When a Ga atom (bonded to 5 O; to 4 O without the defect; 2.44 Å from the defect) at an O vacancy holding two H (charge +2; as one H on metal and a hydroxyl; the missing O was bonded to 2 In and 2 Zn; nearest metals Zn at 1.7 Å, Zn at 1.9 Å, In at 2.9 Å, In at 3.4 Å and Ga at 3.5 Å) in amorphous InGaZnO4 cooled from the melt at 270 K/ps is calculated with DFT (r2SCAN) (remark: not checked against measurements; a learned potential made the glass; includes a lasting rearrangement of the glass; without the cell's charged background, about 0.2 eV higher per unit of positive charge; with the core hole its sign may differ), the Ga 1s binding energy shift without final-state effects, relative to the Ga average in the defect-free film is -0.05 eV and the Ga 1s BE shift (initial state only, same atom, defective minus pristine) is 0.09 eV.